DFT results

a free-standing (101) film of 6 cation layers cut from tetragonal (P42/nmc) ZrO2, indexed on a 3.6 × 3.6 × 5.2 Å cell, bare, doped with 2 Nd for Zr and 1 O vacancy per 45 Å² cell, dopants in the outermost cation layer by r²SCAN+rVV10 (remark: not checked against measurements) → mean effective coordination number of Nd 6.6, mean bond length of Nd 2.406 Å, mean Bader charge of Nd 2.17 e, shortest distance from Nd to Nd 3.57 Å, shortest distance from Nd to O vacancy 4.09 Å, mean change in the bond vectors far from the dopants 0.02 Å